* TaIrSi (Pnma, no. 62), (110) surface plane, film thickness 9.7 Å: HSE06 (remark: doubtful: it includes the strain energy of another functional's geometry) surface energy 3.10 J/m2
* Zr6RuBi2 (P31m, no. 157), niobium incorporated on the zirconium sublattice (Nb(Zr)) (14-fold site), sublattice concentration 1/18: PBEsol density of states within about 0.4 eV of the Fermi energy 0.896 states/eV per atom
* Co6Cu (C2/m): r²SCAN density of states within about 0.2 eV of the Fermi energy 0.670 states/eV per atom, spin polarization near the Fermi level -60.41 %, shear modulus (VRH average) 94.05 GPa, polycrystalline Young's modulus (Hill) 244.8 GPa, largest single-site spin moment (m_max) 1.926 μ_B, ν_VRH 0.301
* tau-manganese aluminum, germanium incorporated on the aluminum sublattice (Ge(Al)), sublattice concentration 1/16: r²SCAN+rVV10 (remark: doubtful: it includes the strain energy of another functional's geometry) energy of substitution 0.43 eV
* TiTaMoIr, (110)-oriented slab, thickness ≈ 9 Å, Co substituted for the outermost Ir: PBEsol mean nearest-neighbor separation 2.568 angstrom, thickness d from the bottommost to the topmost atom 6.517 angstrom, substituent–host nearest-neighbor distance in the film 2.440 angstrom
* RuPtNi2Al2 (P4mm, no. 99): r²SCAN+rVV10 cell volume per atom 12.5 Å3/atom
* Pt2NiAg (R-3m, no. 166), (11-20) surface plane, film thickness 4.1 Å: PBEsol surface energy 2.09 J/m2
* SrAu5Ga (I-4m2, no. 119), (100) surface plane, film thickness 3.6 Å: r²SCAN vacuum work function 4.97 eV
* MoRh4Pt4 (I4/mmm, no. 139), neutral platinum vacancy (V(Pt)), simulation box of 27 atoms: r²SCAN density of states within about 0.4 eV of the Fermi energy 0.899 states/eV per atom
* Cd2STe (I-42d): TPSSh calculated maximum gap around the Fermi energy 1.538 eV, calculated electronic gap between occupied and empty levels 1.538 eV
* BiSb5Se4S2Te3 (P1, no. 1): PET-OMat-S+D3(BJ) (machine-learned potential) formation energy per atom -0.22 eV atom⁻¹
* Sr2Pt3AgGe4 (C222), Al substituting for Ge (site 3 of 3), 1 in 12: PBEsol density of states within about 0.4 eV of the Fermi energy 0.458 states/eV per atom